| Formula | Case | Functional | Remark | Energy of the transition state less that on the clean surface, both relative to the gas [eV] |
|---|---|---|---|---|
| SiH2I2* → SiH2I* + I* on Ni-precovered, Si-terminated NiSi2(111) (15.6 Ni/nm²) | 1.15 nm² surface supercell | rev-vdW-DF2 | this method missed its lab check on clean surfaces' barriers; it binds differently on the clean surface | -2.29 |
| the reaction Rh(cod)(Cp)* → Rh(cyclo[CCHCHCHCH])(cod)* + H* on Rh(111) precovered with 7.6 O per nm² | 1.57 nm² cell, cod: 1,5-cyclooctadiene | RPBE//rev-vdW-DF2 | the layer has a lower arrangement that the search missed; the layer rearranges into a higher form than its reference, and a lower one may exist; the search may have missed a lower arrangement of the layer | 0.27 |
| the reaction Sc(MeCp)3* → Sc(MeCp)2* + (MeCp)* on Al/Sc-terminated Al3Sc(111) precovered with 15.3 Al per nm² | 2.03 nm² cell | rev-vdW-DF2 | this method missed its lab check on clean surfaces' barriers; the barrier may be too high, as the path starts above the reactants' lowest state; only an estimate, as no saddle converged; the clean surface's value is doubtful | 0.54 |
| the reaction Si3H8* + Cl* → SiH3SiH2SiH2* + HCl* on Ru/Si-terminated CsCl-type RuSi(110) precovered with 7.2 Cl per nm² | 0.97 nm² cell | r2SCAN+rVV10//rev-vdW-DF2 | the same calculation in rev-vdW-DF2 missed its lab check on clean surfaces' barriers; the barrier may be too high, as the path starts above the reactants' lowest state; the layer rearranges into a higher form than its reference, and a lower one may exist; the barrier may be too low, as DFT didn't follow the whole path; the clean surface was searched harder than the layer; it binds differently on the clean surface | 4.00 |
| reaction Si2Cl6* → 2 SiCl3* on Co/Si-terminated CoSi(100) precovered with 6.8 Cl per nm² | 1.17 nm² surface supercell | rev-vdW-DF2 | this method missed its lab check on clean surfaces' barriers; the layer rearranges into a higher form than its reference, and a lower one may exist; only an estimate, as no saddle converged; it binds differently on the clean surface | 4.57 |
| reaction Ni(CH2CHCH2)(Cp)* → Ni(Cp)* + CH2CHCH2* on Ni/Si-terminated NiSi(111) precovered with 5.2 Cl per nm² | 1.16 nm² surface supercell | r2SCAN+rVV10//rev-vdW-DF2 | the same calculation in rev-vdW-DF2 missed its lab check on clean surfaces' barriers; the layer rearranges into a higher form than its reference, and a lower one may exist; the search may have missed a lower arrangement of the layer; it binds differently on the clean surface | 1.91 |
| Ru(CH2CHCHCH2)(CO)3* dissociation into Ru(CH2CHCHCH2)(CO)2* and CO* on Ru(0001) with 7.5 preadsorbed NH per nm² | 1.59 nm² surface supercell | r2SCAN+rVV10//rev-vdW-DF2 | the same calculation in rev-vdW-DF2 missed its lab check on clean surfaces' barriers; the layer has a lower arrangement that the search missed; it binds differently on the clean surface | 0.89 |
| decomposition of surface-bound HCOOH to surface-bound HCOO and H on Mo(110) with 1.7 coadsorbed C6H6 per nm² | 1.75 nm² surface supercell | RPBE//rev-vdW-DF2 | the clean surface's cell may differ in width | 0.07 |
| the reaction AlH(CH3)2* → AlH(CH3)* + CH3* on Al/Ni-terminated NiAl(110) precovered with 1.2 iPr-amd per nm² | 1.64 nm² cell, iPr-amd: N,N'-diisopropylacetamidinate | RPBE//rev-vdW-DF2 | the clean surface's cell may differ in width | 0.52 |
| elementary step CH3CH2OH* → CH3CHOH* + H* on EtCp-covered Ir(111) (1.9 EtCp nm⁻²) | 1.61 nm² surface supercell | optB88-vdW//rev-vdW-DF2 | the same calculation in rev-vdW-DF2 missed its lab check on clean surfaces' barriers; it binds differently on the clean surface; the clean surface's cell may differ in width | 0.07 |
| reaction Cu(hfac)(cod)* → Cu(CF3C(O)CC(CF3)O)(cod)* + H* on Al-terminated θ-CuAl2(001) precovered with 3.8 CH3 per nm² | 1.83 nm² cell, cod: 1,5-cyclooctadiene, hfac: hexafluoroacetylacetonate | rev-vdW-DF2 | this method missed its lab check on clean surfaces' barriers; the surface itself rearranges; the search may have missed a lower arrangement of the layer; the clean surface was searched harder than the layer; the clean surface's value is doubtful; it binds differently on the clean surface | 0.28 |
| elementary step MoCl5* → MoCl4* + Cl* on the Si termination of tetragonal MoSi2(112) at 5.6 nm⁻² I precoverage | 1.24 nm² surface supercell | r2SCAN+rVV10//rev-vdW-DF2 | the same calculation in rev-vdW-DF2 missed its lab check on clean surfaces' barriers; the surface itself rearranges; the layer rearranges into a higher form than its reference, and a lower one may exist; the search may have missed a lower arrangement of the layer; it binds differently on the clean surface | 2.59 |
| reaction Ni(CH2CHCH2)2* + H* → Ni(CH2CHCH2)* + CH3CHCH2* on Ni-terminated δ-Ni2Si(100) (axes b < a < c) precovered with 7.6 H per nm² | 1.05 nm² surface supercell | rev-vdW-DF2 | this method missed its lab check on clean surfaces' barriers; the layer rearranges into a higher form than its reference, and a lower one may exist; it binds differently on the clean surface | 0.60 |
| reaction Al(CH3)2Cl* → Al(CH3)Cl* + CH3* on Al-terminated RuAl(100) precovered with 1.9 dmbd per nm² | 1.61 nm² cell, dmbd: 2,3-dimethylbutadiene | optB88-vdW//rev-vdW-DF2 | the same calculation in rev-vdW-DF2 missed its lab check on clean surfaces' barriers; the clean surface's cell may differ in width | 0.15 |
| reaction SiH3N(CH3)2* → SiH2N(CH3)2* + H* on Si-terminated PtSi(011) (axes b < a < c) precovered with 3.8 CH2CHCH2 per nm² | 1.58 nm² surface supercell | r2SCAN+rVV10//rev-vdW-DF2 | the same calculation in rev-vdW-DF2 missed its lab check on clean surfaces' barriers; it binds differently on the clean surface | 1.11 |
| SiHCl3* → SiCl3* + H* on Br-precovered, Si-terminated Mo3Si(110) (7.4 Br/nm²) | 1.35 nm² surface supercell | optB88-vdW//rev-vdW-DF2 | the same calculation in rev-vdW-DF2 missed its lab check on clean surfaces' barriers; the layer rearranges into a higher form than its reference, and a lower one may exist; DFT didn't follow the whole path; it binds differently on the clean surface; the clean surface's value is doubtful | 1.53 |
| the reaction Rh(Cp)* → Rh(cyclo[CCHCHCHCH])* + H* on Si-terminated MnP-type RhSi(011) (axes b < a < c) precovered with 15.2 Si per nm² | 1.58 nm² cell | optB88-vdW//rev-vdW-DF2 | the same calculation in rev-vdW-DF2 missed its lab check on clean surfaces' barriers; the surface itself rearranges; it binds differently on the clean surface | -0.43 |
| reaction Ti(N(CH3)2)3(Cp)* → Ti(N(CH3)2)2(Cp)* + N(CH3)2* on Si-terminated C54-TiSi2(111) precovered with 13.2 H per nm² | 1.82 nm² surface supercell | optB88-vdW//rev-vdW-DF2 | the same calculation in rev-vdW-DF2 missed its lab check on clean surfaces' barriers; the surface itself rearranges; counts from the reactant's rearranged layer; the top may be too high, as its layer is in a higher form than the reactant's; the search may have missed a lower arrangement of the layer; may include a further rebuilding of the surface; it binds differently on the clean surface | 1.07 |
| the reaction Ta(CH3)3Cl2* → Ta(CH3)2Cl2* + CH3* on Al-terminated Al3Ta(110) precovered with 17.2 H per nm² | 1.4 nm² cell | optB88-vdW//rev-vdW-DF2 | the same calculation in rev-vdW-DF2 missed its lab check on clean surfaces' barriers; the surface itself rearranges; the layer rearranges into a higher form than its reference, and a lower one may exist; the search may have missed a lower arrangement of the layer; may include a further rebuilding of the surface; only an estimate, as no saddle converged; DFT didn't follow the whole path; the clean surface's value is doubtful; it binds differently on the clean surface | 0.50 |